Simulation summary

| crystal | symmetry | system | functional | remark | net magnetic moment μ [μ_B/atom] |
|---|---|---|---|---|---|
| monoclinic ferrous fluoride (FeF2) | C2/m, No. 12 | (110)-oriented surface, 6.5-Å-thick slab | GGA-PBEsol | not the ground state | 1.33 |